Crystal	Symmetry	Case	Method	Remark	Result
low quartz (SiO₂)	-	Br substituting for O (Br_O), net spin 0 μB at charge +1 and 1 μB at charge 0	DFT-r2SCAN	one vibration describes it poorly; from an extrapolated curve; such barriers missed their lab check, and real ones can be far lower	classical barrier to electron trapping by the defect in charge state +1, from configuration-coordinate curves 0.40 eV; E_b (Marcus), electron capture, q = +1 0.15 eV; non-radiative hole-capture barrier by Marcus theory, starting from charge state 0 0.08 eV
wurtzite GaN	-	antisite Ga on the N sublattice (Ga_N), net spin 2 μB at charge +2 and 3 μB at charge +1	DFT-r2SCAN	the carrier changes its orbital on the way; from an extrapolated curve; such barriers missed their lab check, and real ones can be far lower	classical hole-capture energy barrier from the crossing of the configuration-coordinate curves, initial charge +1 0.00 eV
β-Si₃N₄	-	As substituting for Si (As_Si), net spin 1 μB at charge 0 and 0 μB at charge -1, in a metastable form at charge -1	DD-r²SCAN	one charge is never the lowest (negative U); one vibration describes it poorly; from an extrapolated curve; such barriers missed their lab check, and real ones can be far lower	classical hole-capture energy barrier from the crossing of the configuration-coordinate curves, initial charge -1 2.48 eV
monoclinic HfO₂	P2₁/c, #14	Mn substituting for Hf (Mn_Hf), net spin 3 μB at charge 0 and 4 μB at charge -1	DD-r²SCAN	from an extrapolated curve; such barriers missed their lab check, and real ones can be far lower	classical barrier to electron trapping by the defect in charge state 0, from configuration-coordinate curves 1.77 eV
diamond cubic Si	-	Se-vacancy complex (Se_Si–V_Si), net spin 2 μB at charge 0 and 1 μB at charge -1	HISS	the spin is unsure; such barriers missed their lab check, and real ones can be far lower	classical barrier to electron trapping by the defect in charge state 0, from configuration-coordinate curves 0.02 eV; E_b (Marcus), electron capture, q = 0 0.03 eV; non-radiative hole-capture barrier by Marcus theory, starting from charge state -1 1.82 eV
4H-SiC	-	Co substituting for Si (Co_Si), on the hexagonal site of Si, net spin 3 μB at charge 0 and 4 μB at charge -1, in a metastable form at charge 0	DFT-HSE06	the spin is unsure; from an extrapolated curve; such barriers missed their lab check, and real ones can be far lower	classical hole-capture energy barrier from the crossing of the configuration-coordinate curves, initial charge -1 0.39 eV